freestanding Hf0.5Zr0.5O2 membrane with (001) faces and 6 cation layers, derived from the polar oIII polymorph (Pca2_1), polar axis c, Hf and Zr in alternate planes, 1×2 cell, with 2 × (OH⁻ added on the positive face and H⁺ added on the negative face), doped with 1 Y for Hf and 1 interstitial H per 53 Å² cell, dopants in the outermost cation layer at the polarization's negative face
functional: LDA on r²SCAN+rVV10 geometries
remark: not checked against measurements; sensitive to the arrangement of H
dopant-induced shift in the vacuum-level step ΔE_vac (P+ surface minus P− surface): 0.24 eV

Mo3Si (trimolybdenum silicide) (space group Pm-3n, no. 223), bound P–vacancy pair, with the vacancy on the Si site,, P coordinated by 12 Mo, vacancy formation energy included, P referenced to P2 gas and removed Si to elemental Si
functional: r2SCAN
remark: not checked against measurements
E_sol (no ZPE): -0.37 eV
heat of solution with zero-point correction: -0.35 eV